Calculated properties

| compound | case | functional | remark | segregation energy relative to a substitutional site in bulk Cu (negative = favorable segregation) [eV] |
|---|---|---|---|---|
| Te impurity at the Σ5 (310)[001] symmetric tilt grain boundary in face-centered cubic Cu | substituting on the most open Cu site, one solute atom per 0.81 nm² | DFT-r2SCAN | this method missed its lab check | -1.16 |